Relaxed structures from a DFT study of the etch step *Al + *OH + HCl(g) → *Al-Cl + H2O(g) (HCl turning OH into H2O) on hydroxylated α-Al2O3(0001), with 5.1 terminal OH and 5.1 bridging OH per nm²

They can include metastable forms, forms that only their symmetry keeps from distorting, and reference structures, such as a clean host or a free molecule. Many lattices were held, and may come from another functional. Learned potentials proposed many of the starting structures, and made any amorphous part.

A slab (56 Al, 1 Cl, 29 H and 98 O atoms), relaxed in r2SCAN+rVV10 with the first 56 atoms held:
184
Lattice="12.5758 0 0 -6.2879 10.891 0 0 0 27.5" pbc="T T F"
H 12.078 0.426 6
H 7.579 1.984 6.002
H 3.086 3.545 6.004
H -1.402 5.098 6.001
H 6.686 6.653 6.001
H 2.189 8.203 6
H -2.3 9.76 6
O 7.993 1.371 6.608
O 3.509 2.935 6.607
O -0.982 4.489 6.608
O 7.103 6.043 6.608
O 2.608 7.594 6.608
O -1.886 9.149 6.608
O 6.199 10.703 6.608
H 1.772 1.181 8.071
H 9.855 2.739 8.071
H 5.36 4.297 8.069
H 0.868 5.855 8.068
H -3.622 7.409 8.069
H 4.464 8.963 8.069
H -0.028 10.52 8.068
Al 7.934 1.521 8.303
Al 3.443 3.078 8.303
Al -1.048 4.633 8.303
Al 7.036 6.189 8.303
Al 2.545 7.744 8.303
Al -1.947 9.3 8.302
Al 6.138 10.855 8.303
O 1.209 1.086 8.858
O 9.293 2.642 8.858
O 4.803 4.198 8.859
O 0.311 5.755 8.858
O -4.18 7.31 8.858
O 3.904 8.866 8.857
O -0.588 10.422 8.857
O 10.981 0.625 9.012
O 3.784 1.529 9.037
O 6.489 2.181 9.012
O -0.707 3.085 9.038
O 1.997 3.737 9.011
O 7.378 4.64 9.038
O -2.493 5.293 9.012
O 2.887 6.196 9.038
O 5.591 6.848 9.012
O -1.605 7.752 9.038
O 1.1 8.405 9.012
O 6.479 9.307 9.038
O -3.392 9.96 9.012
O 1.988 10.864 9.038
Al 5.336 1.127 9.858
Al 0.844 2.683 9.858
Al 8.929 4.239 9.858
Al 4.438 5.794 9.858
Al -0.054 7.351 9.858
Al -4.545 8.906 9.858
Al 3.539 10.462 9.858
Al 2.73 0.52 10.199
Al 10.817 2.078 10.203
Al 6.324 3.632 10.199
Al 1.832 5.189 10.201
Al -2.656 6.744 10.203
Al 5.426 8.3 10.2
Al 0.936 9.855 10.2
O 4.303 0.081 11.09
O 6.744 0.55 11.121
O 9.607 0.966 11.14
O -0.189 1.637 11.098
O 2.25 2.103 11.124
O 5.116 2.519 11.138
O 7.9 3.194 11.096
O 10.34 3.664 11.135
O 0.624 4.073 11.141
O 3.408 4.746 11.092
O 5.849 5.215 11.127
O 8.712 5.629 11.144
O -1.086 6.301 11.099
O 1.353 6.772 11.125
O 4.22 7.187 11.137
O 7 7.858 11.097
O -3.14 8.327 11.123
O -0.273 8.743 11.135
O 2.51 9.415 11.095
O 4.947 9.883 11.125
O -4.768 10.298 11.137
Al 8.066 1.56 11.945
Al 3.574 3.114 11.949
Al -1.812 9.34 11.945
Al 12.559 0.003 11.952
Al -0.909 4.674 11.969
Al 7.172 6.229 11.954
Al 2.68 7.782 11.955
Al 5.401 1.03 12.452
Al 0.907 2.587 12.458
Al 9.002 4.147 12.458
Al 4.506 5.7 12.451
Al 0.013 7.259 12.46
Al -4.477 8.806 12.459
Al 3.606 10.363 12.457
O 8.354 0.065 13.269
O 11.218 0.486 13.281
O 1.08 0.955 13.314
O 3.863 1.628 13.269
O 6.73 2.045 13.276
O 9.171 2.521 13.327
O -0.627 3.189 13.287
O 2.238 3.597 13.278
O 4.675 4.068 13.31
O 7.463 4.737 13.28
O -2.257 5.158 13.32
O 0.183 5.62 13.309
O 2.972 6.296 13.258
O 5.833 6.708 13.284
O 8.272 7.172 13.322
O -1.535 7.85 13.255
O 1.343 8.271 13.284
O 3.78 8.733 13.314
O 6.558 9.403 13.27
O -3.157 9.829 13.275
O -0.717 10.296 13.3
Al 2.65 0.515 14.213
Al 10.75 2.065 14.221
Al 6.24 3.627 14.194
Al 1.762 5.18 14.196
Al -2.722 6.749 14.239
Al 5.35 8.294 14.218
Al 0.851 9.844 14.225
Al 8.131 1.452 14.531
Al 3.642 3.018 14.546
Al 7.229 6.143 14.547
Al -1.761 9.252 14.526
Al 6.334 10.793 14.546
Al -0.831 4.606 14.581
Al 2.753 7.691 14.552
O -0.225 8.846 15.327
O 6.977 0.413 15.387
O 9.673 1.06 15.363
O 2.492 1.965 15.4
O 5.2 2.612 15.367
O -1.982 3.527 15.432
O 0.719 4.159 15.376
O 6.089 5.072 15.405
O 8.775 5.731 15.406
O 1.596 6.611 15.361
O 4.306 7.27 15.37
O -2.91 8.2 15.379
O 5.172 9.745 15.396
O -4.693 10.394 15.373
O -0.327 1.492 15.549
O 3.283 4.608 15.544
O 7.758 3.045 15.558
O -1.164 6.202 15.611
O 6.87 7.731 15.558
O 2.382 9.244 15.623
O -2.121 10.841 15.552
Al 9.109 4.157 16.013
Al 5.532 1.058 16.103
Al 1.038 2.606 16.11
Al 4.633 5.725 16.109
Al 0.206 7.353 16.109
Al -4.341 8.85 16.119
Al 3.721 10.404 16.117
H 7.148 2.956 16.312
H 2.699 4.524 16.318
H -2.681 10.73 16.34
H 11.733 1.342 16.364
H 6.313 7.631 16.35
H -1.684 6.149 16.474
H 1.883 8.988 16.451
O 0.771 7.992 17.612
O 5.512 1.236 17.798
O 0.93 2.691 17.805
O 9.004 4.07 17.818
O 4.535 5.864 17.803
O -4.362 8.982 17.815
O 3.818 10.722 17.793
H 9.514 4.962 18.209
H 9.366 3.29 18.262
H 1.171 7.45 18.295
H -3.837 8.355 18.325
H 5.876 0.574 18.388
H 1.345 2.072 18.406
H 4.868 5.223 18.431
Cl -2.185 6.394 18.399
H 4.22 10.126 18.425

A slab (56 Al, 1 Cl, 29 H and 98 O atoms), relaxed in r2SCAN+rVV10 with the first 56 atoms held:
184
Lattice="12.5758 0 0 -6.2879 10.891 0 0 0 27.5" pbc="T T F"
H 12.078 0.426 6
H 7.579 1.984 6.002
H 3.086 3.545 6.004
H -1.402 5.098 6.001
H 6.686 6.653 6.001
H 2.189 8.203 6
H -2.3 9.76 6
O 7.993 1.371 6.608
O 3.509 2.935 6.607
O -0.982 4.489 6.608
O 7.103 6.043 6.608
O 2.608 7.594 6.608
O -1.886 9.149 6.608
O 6.199 10.703 6.608
H 1.772 1.181 8.071
H 9.855 2.739 8.071
H 5.36 4.297 8.069
H 0.868 5.855 8.068
H -3.622 7.409 8.069
H 4.464 8.963 8.069
H -0.028 10.52 8.068
Al 7.934 1.521 8.303
Al 3.443 3.078 8.303
Al -1.048 4.633 8.303
Al 7.036 6.189 8.303
Al 2.545 7.744 8.303
Al -1.947 9.3 8.302
Al 6.138 10.855 8.303
O 1.209 1.086 8.858
O 9.293 2.642 8.858
O 4.803 4.198 8.859
O 0.311 5.755 8.858
O -4.18 7.31 8.858
O 3.904 8.866 8.857
O -0.588 10.422 8.857
O 10.981 0.625 9.012
O 3.784 1.529 9.037
O 6.489 2.181 9.012
O -0.707 3.085 9.038
O 1.997 3.737 9.011
O 7.378 4.64 9.038
O -2.493 5.293 9.012
O 2.887 6.196 9.038
O 5.591 6.848 9.012
O -1.605 7.752 9.038
O 1.1 8.405 9.012
O 6.479 9.307 9.038
O -3.392 9.96 9.012
O 1.988 10.864 9.038
Al 5.336 1.127 9.858
Al 0.844 2.683 9.858
Al 8.929 4.239 9.858
Al 4.438 5.794 9.858
Al -0.054 7.351 9.858
Al -4.545 8.906 9.858
Al 3.539 10.462 9.858
Al 2.731 0.52 10.201
Al 10.817 2.078 10.2
Al 6.323 3.633 10.198
Al 1.832 5.189 10.2
Al -2.657 6.743 10.202
Al 5.427 8.299 10.202
Al 0.935 9.855 10.2
O 4.303 0.08 11.096
O 6.743 0.549 11.122
O 9.609 0.963 11.136
O -0.186 1.635 11.097
O 2.253 2.103 11.126
O 5.114 2.519 11.139
O 7.897 3.193 11.088
O 10.339 3.661 11.124
O 0.625 4.074 11.138
O 3.405 4.749 11.097
O 5.841 5.217 11.121
O 8.71 5.632 11.139
O -1.083 6.304 11.096
O 1.355 6.774 11.127
O 4.217 7.189 11.139
O 7 7.858 11.1
O -3.137 8.326 11.127
O -0.273 8.744 11.141
O 2.509 9.416 11.097
O 4.948 9.882 11.127
O -4.765 10.297 11.141
Al 8.069 1.565 11.938
Al 12.56 0.003 11.952
Al 3.576 3.118 11.953
Al -0.913 4.673 11.955
Al 7.168 6.223 11.956
Al 2.679 7.784 11.954
Al -1.815 9.337 11.954
Al 5.4 1.033 12.452
Al 0.914 2.586 12.456
Al 8.998 4.152 12.459
Al 4.506 5.699 12.456
Al 0.012 7.255 12.459
Al -4.476 8.799 12.463
Al 3.607 10.369 12.455
O 7.443 4.739 13.249
O 8.352 0.075 13.263
O 11.221 0.486 13.284
O 1.087 0.953 13.317
O 3.864 1.627 13.275
O 6.726 2.048 13.277
O 9.17 2.519 13.297
O -0.621 3.186 13.274
O 2.238 3.598 13.284
O 4.675 4.066 13.315
O -2.245 5.152 13.284
O 0.193 5.622 13.31
O 2.969 6.3 13.269
O 5.828 6.71 13.284
O 8.275 7.17 13.326
O -1.526 7.846 13.277
O 1.342 8.275 13.289
O 3.78 8.743 13.327
O 6.56 9.402 13.279
O -3.155 9.819 13.289
O -0.719 10.295 13.311
Al 2.658 0.512 14.217
Al 10.742 2.086 14.204
Al 6.253 3.634 14.213
Al 1.761 5.185 14.207
Al -2.731 6.712 14.249
Al 5.356 8.285 14.218
Al 0.851 9.863 14.2
Al 8.124 1.493 14.519
Al 3.644 3.022 14.548
Al 7.248 6.112 14.549
Al -1.75 9.234 14.545
Al -6.233 10.797 14.545
Al -0.841 4.589 14.555
Al 2.746 7.693 14.551
O 9.67 1.078 15.333
O 6.993 0.425 15.393
O 2.494 1.968 15.408
O 5.197 2.615 15.376
O -1.979 3.525 15.412
O 0.714 4.171 15.378
O 6.072 5.082 15.399
O 8.778 5.648 15.354
O 1.592 6.636 15.392
O 4.295 7.288 15.381
O -2.9 8.182 15.408
O -0.19 8.853 15.363
O 5.188 9.748 15.418
O -4.684 10.39 15.382
O -0.319 1.494 15.542
O 7.765 3.103 15.529
O 3.276 4.619 15.549
O 6.871 7.716 15.549
O -1.201 6.178 15.56
O 2.394 9.28 15.604
O -2.111 10.835 15.555
Al 5.538 1.064 16.103
Al 1.035 2.616 16.104
Al 4.63 5.738 16.109
Al 0.148 7.304 16.102
Al -4.349 8.836 16.111
Al 3.735 10.433 16.064
Al 9.194 4.146 16.244
H 7.187 2.936 16.293
H 2.695 4.534 16.325
H 6.328 7.607 16.349
H -2.672 10.735 16.343
H 11.735 1.373 16.355
H -1.724 6.019 16.393
H 1.798 9.168 16.367
H 9.365 1.781 17.567
O 9.997 0.043 17.718
O 9.083 2.725 17.669
O 5.503 1.209 17.803
O 0.896 2.686 17.804
O 4.568 5.873 17.808
O 0.218 7.577 17.785
O -4.441 8.944 17.811
Cl -2.784 5.391 18.051
H 5.872 0.549 18.391
H 1.362 2.089 18.391
H 4.938 5.227 18.409
H 0.513 6.919 18.415
H -4.011 8.293 18.368
H 9.485 3.065 18.48
H 4.041 10.444 18.472

A slab (56 Al, 1 Cl, 29 H and 98 O atoms), relaxed in r2SCAN+rVV10 with the first 56 atoms held:
184
Lattice="12.5758 0 0 -6.2879 10.891 0 0 0 27.5" pbc="T T F"
H 12.078 0.426 6
H 7.579 1.984 6.002
H 3.086 3.545 6.004
H -1.402 5.098 6.001
H 6.686 6.653 6.001
H 2.189 8.203 6
H -2.3 9.76 6
O 7.993 1.371 6.608
O 3.509 2.935 6.607
O -0.982 4.489 6.608
O 7.103 6.043 6.608
O 2.608 7.594 6.608
O -1.886 9.149 6.608
O 6.199 10.703 6.608
H 1.772 1.181 8.071
H 9.855 2.739 8.071
H 5.36 4.297 8.069
H 0.868 5.855 8.068
H -3.622 7.409 8.069
H 4.464 8.963 8.069
H -0.028 10.52 8.068
Al 7.934 1.521 8.303
Al 3.443 3.078 8.303
Al -1.048 4.633 8.303
Al 7.036 6.189 8.303
Al 2.545 7.744 8.303
Al -1.947 9.3 8.302
Al 6.138 10.855 8.303
O 1.209 1.086 8.858
O 9.293 2.642 8.858
O 4.803 4.198 8.859
O 0.311 5.755 8.858
O -4.18 7.31 8.858
O 3.904 8.866 8.857
O -0.588 10.422 8.857
O 10.981 0.625 9.012
O 3.784 1.529 9.037
O 6.489 2.181 9.012
O -0.707 3.085 9.038
O 1.997 3.737 9.011
O 7.378 4.64 9.038
O -2.493 5.293 9.012
O 2.887 6.196 9.038
O 5.591 6.848 9.012
O -1.605 7.752 9.038
O 1.1 8.405 9.012
O 6.479 9.307 9.038
O -3.392 9.96 9.012
O 1.988 10.864 9.038
Al 5.336 1.127 9.858
Al 0.844 2.683 9.858
Al 8.929 4.239 9.858
Al 4.438 5.794 9.858
Al -0.054 7.351 9.858
Al -4.545 8.906 9.858
Al 3.539 10.462 9.858
Al 2.732 0.52 10.202
Al 10.815 2.076 10.199
Al 6.323 3.633 10.202
Al 1.833 5.188 10.2
Al -2.658 6.745 10.2
Al 5.427 8.3 10.201
Al 0.935 9.855 10.201
O 4.306 0.08 11.095
O 6.743 0.549 11.125
O 9.606 0.966 11.139
O -0.19 1.638 11.094
O 2.252 2.104 11.121
O 5.115 2.519 11.139
O 7.898 3.192 11.099
O 10.336 3.659 11.128
O 0.622 4.073 11.14
O 3.408 4.749 11.093
O 5.85 5.219 11.131
O 8.71 5.628 11.14
O -1.085 6.301 11.096
O 1.355 6.77 11.125
O 4.221 7.187 11.142
O 6.999 7.86 11.094
O -3.138 8.329 11.124
O -0.271 8.743 11.135
O 2.511 9.413 11.097
O 4.946 9.884 11.123
O -4.766 10.297 11.139
Al 12.558 0.006 11.947
Al 8.067 1.557 11.95
Al 3.573 3.118 11.949
Al -0.914 4.671 11.954
Al 7.173 6.235 11.952
Al 2.681 7.78 11.959
Al -1.811 9.338 11.953
Al 5.401 1.031 12.458
Al 0.909 2.587 12.455
Al 8.993 4.141 12.452
Al 4.508 5.705 12.46
Al 0.021 7.251 12.455
Al -4.48 8.818 12.46
Al 3.608 10.357 12.457
O 8.357 0.071 13.265
O 11.212 0.486 13.28
O 1.078 0.958 13.299
O 3.863 1.622 13.274
O 6.731 2.048 13.282
O 9.168 2.521 13.336
O -0.635 3.182 13.281
O 2.234 3.595 13.276
O 4.677 4.069 13.305
O 7.461 4.739 13.284
O -2.257 5.149 13.29
O 0.188 5.617 13.317
O 2.969 6.295 13.271
O 5.836 6.717 13.302
O 8.274 7.176 13.297
O -1.517 7.855 13.257
O 1.342 8.264 13.28
O 3.784 8.732 13.326
O 6.548 9.397 13.27
O -3.147 9.827 13.283
O -0.711 10.29 13.312
Al 2.647 0.515 14.223
Al 10.744 2.059 14.223
Al 6.234 3.637 14.206
Al 1.768 5.174 14.229
Al -2.726 6.751 14.185
Al 0.861 9.841 14.207
Al 5.354 8.296 14.261
Al 8.125 1.451 14.54
Al 3.641 3.019 14.541
Al 7.235 6.162 14.545
Al 6.327 10.801 14.528
Al -0.841 4.578 14.551
Al 2.755 7.683 14.553
Al -1.737 9.252 14.552
O -4.709 10.398 15.322
O 6.97 0.401 15.383
O 9.674 1.063 15.382
O 2.49 1.971 15.4
O 5.194 2.611 15.359
O -1.996 3.527 15.441
O 0.697 4.165 15.382
O 6.094 5.093 15.415
O 8.793 5.734 15.363
O 1.596 6.634 15.398
O 4.302 7.278 15.392
O -2.89 8.173 15.369
O -0.188 8.829 15.37
O 5.179 9.762 15.409
O -0.329 1.509 15.525
O 3.267 4.615 15.502
O -1.21 6.176 15.539
O 2.376 9.282 15.547
O 7.753 3.034 15.59
O 6.935 7.739 15.608
O -2.112 10.806 15.621
Al 9.092 4.169 15.998
Al 5.527 1.063 16.111
Al 1.041 2.614 16.11
Al 4.625 5.722 16.13
Al 0.153 7.285 16.109
Al -4.287 8.905 16.113
Al 3.726 10.403 16.115
H 11.742 1.38 16.347
H 7.147 2.926 16.347
H -1.791 6.117 16.315
H 1.811 9.188 16.334
H 2.804 4.497 16.353
H -2.621 10.585 16.443
H 6.632 7.404 16.491
O -3.85 9.528 17.656
O 5.666 1.337 17.79
O 0.866 2.656 17.803
O 8.947 4.453 17.766
O 4.205 5.526 17.769
O 0.071 7.396 17.808
O 3.611 10.531 17.811
H 8.283 5.283 18.07
H 6.038 0.696 18.396
H 1.372 2.096 18.393
Cl 7.26 6.594 18.397
H 0.56 6.807 18.384
H -3.554 8.953 18.364
H 4.003 9.905 18.421
H 9.142 3.859 18.498
H 4.844 5.65 18.472

A slab (56 Al, 1 Cl, 29 H and 98 O atoms), relaxed in r2SCAN+rVV10 with the first 56 atoms held:
184
Lattice="12.5758 0 0 -6.2879 10.891 0 0 0 27.5" pbc="T T F"
H 12.078 0.426 6
H 7.579 1.984 6.002
H 3.086 3.545 6.004
H -1.402 5.098 6.001
H 6.686 6.653 6.001
H 2.189 8.203 6
H -2.3 9.76 6
O 7.993 1.371 6.608
O 3.509 2.935 6.607
O -0.982 4.489 6.608
O 7.103 6.043 6.608
O 2.608 7.594 6.608
O -1.886 9.149 6.608
O 6.199 10.703 6.608
H 1.772 1.181 8.071
H 9.855 2.739 8.071
H 5.36 4.297 8.069
H 0.868 5.855 8.068
H -3.622 7.409 8.069
H 4.464 8.963 8.069
H -0.028 10.52 8.068
Al 7.934 1.521 8.303
Al 3.443 3.078 8.303
Al -1.048 4.633 8.303
Al 7.036 6.189 8.303
Al 2.545 7.744 8.303
Al -1.947 9.3 8.302
Al 6.138 10.855 8.303
O 1.209 1.086 8.858
O 9.293 2.642 8.858
O 4.803 4.198 8.859
O 0.311 5.755 8.858
O -4.18 7.31 8.858
O 3.904 8.866 8.857
O -0.588 10.422 8.857
O 10.981 0.625 9.012
O 3.784 1.529 9.037
O 6.489 2.181 9.012
O -0.707 3.085 9.038
O 1.997 3.737 9.011
O 7.378 4.64 9.038
O -2.493 5.293 9.012
O 2.887 6.196 9.038
O 5.591 6.848 9.012
O -1.605 7.752 9.038
O 1.1 8.405 9.012
O 6.479 9.307 9.038
O -3.392 9.96 9.012
O 1.988 10.864 9.038
Al 5.336 1.127 9.858
Al 0.844 2.683 9.858
Al 8.929 4.239 9.858
Al 4.438 5.794 9.858
Al -0.054 7.351 9.858
Al -4.545 8.906 9.858
Al 3.539 10.462 9.858
Al 2.732 0.52 10.202
Al 10.815 2.076 10.199
Al 6.323 3.633 10.202
Al 1.834 5.188 10.201
Al -2.658 6.745 10.2
Al 5.427 8.3 10.201
Al 0.935 9.855 10.201
O 4.305 0.08 11.096
O 6.743 0.549 11.125
O 9.606 0.966 11.137
O -0.19 1.638 11.093
O 2.252 2.105 11.122
O 5.115 2.519 11.141
O 7.898 3.192 11.098
O 10.336 3.659 11.127
O 0.623 4.074 11.14
O 3.407 4.749 11.094
O 5.849 5.219 11.131
O 8.71 5.628 11.14
O -1.084 6.301 11.097
O 1.356 6.77 11.127
O 4.221 7.186 11.143
O 6.999 7.86 11.093
O -3.137 8.329 11.124
O -0.271 8.743 11.136
O 2.51 9.413 11.097
O 4.945 9.883 11.122
O -4.766 10.298 11.138
Al 12.558 0.005 11.944
Al 8.066 1.557 11.948
Al 3.573 3.118 11.951
Al -0.914 4.671 11.955
Al 7.173 6.235 11.952
Al 2.682 7.78 11.96
Al -1.81 9.338 11.953
Al 5.4 1.031 12.459
Al 0.91 2.587 12.455
Al 8.993 4.142 12.451
Al 4.508 5.705 12.461
Al 0.022 7.25 12.456
Al -4.479 8.818 12.459
Al 3.608 10.357 12.456
O 8.356 0.071 13.262
O 11.212 0.485 13.274
O 1.079 0.958 13.298
O 3.862 1.622 13.278
O 6.73 2.048 13.282
O 9.168 2.521 13.332
O -0.634 3.182 13.28
O 2.233 3.595 13.28
O 4.676 4.069 13.308
O 7.461 4.739 13.284
O -2.256 5.149 13.289
O 0.19 5.617 13.32
O 2.969 6.295 13.274
O 5.837 6.717 13.302
O 8.275 7.176 13.297
O -1.515 7.854 13.257
O 1.343 8.265 13.283
O 3.783 8.732 13.325
O 6.548 9.396 13.267
O -3.147 9.826 13.284
O -0.711 10.29 13.312
Al 2.647 0.515 14.226
Al 10.743 2.058 14.217
Al 6.234 3.637 14.208
Al 1.769 5.174 14.233
Al -2.724 6.75 14.185
Al 0.861 9.843 14.206
Al 5.354 8.295 14.259
Al 8.123 1.452 14.537
Al 3.64 3.018 14.546
Al 7.236 6.163 14.545
Al 6.326 10.799 14.523
Al -0.839 4.576 14.552
Al 2.755 7.685 14.556
Al -1.736 9.253 14.552
O -4.712 10.397 15.321
O 6.971 0.4 15.381
O 9.671 1.064 15.372
O 2.488 1.972 15.406
O 5.194 2.61 15.362
O -1.996 3.525 15.437
O 0.698 4.163 15.39
O 6.096 5.094 15.415
O 8.794 5.733 15.362
O 1.596 6.636 15.403
O 4.303 7.278 15.389
O -2.888 8.172 15.369
O -0.185 8.83 15.371
O 5.179 9.76 15.404
O -0.337 1.504 15.512
O 3.269 4.616 15.509
O -1.211 6.174 15.536
O 7.754 3.034 15.59
O 6.938 7.74 15.609
O 2.383 9.286 15.558
O -2.112 10.805 15.623
Al 9.094 4.168 15.996
Al 5.528 1.06 16.112
Al 1.03 2.604 16.109
Al 4.629 5.725 16.13
Al 0.149 7.284 16.109
Al -4.282 8.906 16.114
Al 3.734 10.412 16.114
H 11.738 1.384 16.339
H 7.149 2.923 16.348
H -1.787 6.115 16.315
H 1.804 9.194 16.335
H 2.801 4.499 16.356
H -2.617 10.575 16.448
H 6.637 7.404 16.492
O -3.813 9.556 17.64
O 5.681 1.327 17.791
O 0.799 2.604 17.798
O 8.962 4.453 17.765
O 4.234 5.553 17.776
O 0.034 7.381 17.807
O 3.674 10.596 17.808
H 8.314 5.291 18.073
H -3.495 8.987 18.345
H 6.069 0.685 18.387
H 1.232 1.98 18.382
Cl 7.311 6.624 18.398
H 0.524 6.803 18.392
H 4.093 9.998 18.427
H 9.17 3.863 18.497
H 4.886 5.694 18.465

A slab (56 Al, 1 Cl, 27 H and 97 O atoms), relaxed in r2SCAN+rVV10 with the first 56 atoms held:
181
Lattice="12.5758 0 0 -6.2879 10.891 0 0 0 27.5" pbc="T T F"
H 12.078 0.426 6.001
H 7.579 1.984 6.002
H 3.086 3.545 6.004
H -1.402 5.098 6.001
H 6.686 6.653 6.001
H 2.189 8.203 6
H -2.3 9.76 6
O 7.993 1.37 6.608
O 3.509 2.935 6.608
O -0.982 4.489 6.608
O 7.103 6.042 6.608
O 2.608 7.594 6.608
O -1.886 9.149 6.608
O 6.199 10.703 6.608
H 1.772 1.181 8.071
H 9.855 2.739 8.071
H 5.36 4.297 8.069
H 0.868 5.855 8.068
H -3.622 7.409 8.068
H 4.464 8.963 8.068
H -0.028 10.52 8.068
Al 7.934 1.521 8.303
Al 3.443 3.078 8.302
Al -1.048 4.634 8.303
Al 7.036 6.189 8.303
Al 2.545 7.744 8.302
Al -1.947 9.3 8.302
Al 6.138 10.856 8.303
O 1.209 1.086 8.858
O 9.294 2.642 8.858
O 4.803 4.198 8.859
O 0.311 5.755 8.858
O -4.18 7.31 8.858
O 3.904 8.866 8.857
O -0.588 10.422 8.856
O 10.981 0.625 9.012
O 3.784 1.529 9.038
O 6.489 2.181 9.012
O -0.707 3.085 9.038
O 1.997 3.737 9.012
O 7.378 4.64 9.038
O -2.493 5.293 9.012
O 2.887 6.196 9.038
O 5.591 6.848 9.012
O -1.605 7.752 9.038
O 1.1 8.405 9.012
O 6.479 9.307 9.038
O -3.392 9.96 9.012
O 1.988 10.864 9.038
Al 5.336 1.127 9.858
Al 0.844 2.683 9.858
Al 8.929 4.239 9.858
Al 4.438 5.794 9.858
Al -0.054 7.351 9.858
Al -4.545 8.906 9.858
Al 3.54 10.462 9.858
Al 2.732 0.52 10.202
Al 10.816 2.076 10.201
Al 6.324 3.632 10.2
Al 1.833 5.188 10.2
Al -2.658 6.744 10.2
Al 5.426 8.3 10.201
Al 0.935 9.856 10.201
O 4.305 0.08 11.096
O 6.744 0.548 11.126
O 9.608 0.964 11.14
O -0.187 1.636 11.097
O 2.252 2.104 11.126
O 5.117 2.519 11.139
O 7.898 3.192 11.097
O 10.337 3.66 11.126
O 0.624 4.075 11.139
O 3.407 4.748 11.095
O 5.846 5.216 11.126
O 8.709 5.631 11.139
O -1.085 6.304 11.096
O 1.355 6.771 11.125
O 4.218 7.187 11.139
O 7 7.86 11.096
O -3.137 8.328 11.126
O -0.274 8.743 11.138
O 2.509 9.415 11.096
O 4.948 9.884 11.126
O -4.765 10.298 11.14
Al 12.56 0.004 11.955
Al 8.068 1.559 11.953
Al 3.577 3.116 11.952
Al -0.914 4.672 11.952
Al 7.17 6.229 11.951
Al 2.679 7.784 11.952
Al -1.812 9.339 11.953
Al 5.405 1.03 12.458
Al 0.913 2.587 12.458
Al 8.997 4.142 12.455
Al 4.505 5.699 12.456
Al 0.016 7.254 12.456
Al -4.477 8.812 12.457
Al 3.608 10.366 12.457
O 8.357 0.071 13.27
O 11.221 0.488 13.286
O 1.083 0.956 13.316
O 3.865 1.627 13.269
O 6.731 2.043 13.284
O 9.169 2.512 13.319
O -0.628 3.183 13.273
O 2.238 3.6 13.283
O 4.676 4.068 13.313
O 7.459 4.738 13.272
O -2.255 5.155 13.283
O 0.186 5.622 13.313
O 2.967 6.294 13.27
O 5.831 6.711 13.283
O 8.27 7.178 13.313
O -1.524 7.851 13.269
O 1.34 8.266 13.282
O 3.78 8.734 13.314
O 6.56 9.407 13.272
O -3.152 9.823 13.284
O -0.711 10.289 13.316
Al 2.657 0.515 14.214
Al 10.743 2.069 14.216
Al 6.246 3.626 14.21
Al 1.759 5.182 14.217
Al -2.73 6.74 14.21
Al 5.352 8.296 14.217
Al 0.862 9.847 14.217
Al 8.139 1.46 14.547
Al 3.645 3.021 14.546
Al -0.845 4.578 14.546
Al 7.234 6.136 14.543
Al 2.748 7.688 14.546
Al -1.743 9.245 14.549
Al -6.235 10.803 14.552
O 6.983 0.411 15.398
O 9.69 1.058 15.375
O 2.493 1.966 15.394
O 5.197 2.613 15.368
O -2.002 3.529 15.405
O 0.703 4.17 15.371
O 6.087 5.078 15.398
O 8.788 5.727 15.37
O 1.595 6.636 15.4
O 4.298 7.281 15.373
O -2.899 8.19 15.397
O -0.194 8.836 15.375
O 5.188 9.749 15.402
O -4.685 10.394 15.374
O -1.214 6.173 15.544
O 2.378 9.284 15.543
O -0.313 1.509 15.564
O 7.769 3.052 15.565
O 3.28 4.613 15.558
O 6.872 7.726 15.554
O -2.11 10.838 15.559
Al 5.538 1.068 16.111
Al 1.054 2.628 16.116
Al 9.119 4.176 16.088
Al 4.64 5.734 16.112
Al 0.147 7.288 16.111
Al -4.343 8.847 16.111
Al 3.738 10.399 16.114
H -1.756 6.077 16.346
H 6.32 7.621 16.35
H 1.836 9.181 16.345
H 11.698 1.415 16.351
H 7.205 2.939 16.351
H 2.73 4.503 16.354
H -2.665 10.734 16.352
O 5.48 1.23 17.803
O 1.041 2.805 17.805
O 4.588 5.885 17.806
O 0.043 7.406 17.804
O -4.412 8.986 17.805
O 3.63 10.496 17.805
Cl 9.055 4.287 18.191
H 5.932 0.655 18.42
H 1.446 2.195 18.422
H 4.988 5.267 18.418
H 0.44 6.787 18.417
H -3.985 8.387 18.418
H 4.065 9.904 18.419
